{"compound": "amorphous ZrSiO4", "system": "one Ar atom, at one cell's lowest site, centred 2.42 Å from the nearest atom of the undisturbed glass, closest contact Ar to O 2.74 Å", "method": "r²SCAN+rVV10", "remark": "not checked against measurements; a learned potential made the glass", "solution energy (from the free gas, negative if bound) [eV]": 0.25, "zero-point correction to the solution energy [eV]": 0.03}
{"compound": "an extra Ag atom in amorphous La2O3", "system": "charge 0, mean over cells' lowest sites", "method": "DD-PBE0 on r²SCAN geometries", "remark": "not checked against measurements; a learned potential made the glass; the glass settled further in some cells", "solution energy (against a free Ag atom) [eV]": -0.68}
{"compound": "an extra Ag atom in amorphous HfSiO4", "system": "charge -1, Fermi level at mid-gap, mean over cells' lowest sites", "method": "HSE06 on r²SCAN geometries", "remark": "not checked against measurements; a learned potential made the glass", "solution energy (against a free Ag atom) [eV]": 0.90}
{"compound": "cubic Au", "space_group": "Fm-3m", "system": "substitutional tungsten", "method": "PBEsol on r²SCAN geometries", "remark": "not checked against measurements", "solution energy (against bulk W) [eV]": 1.78}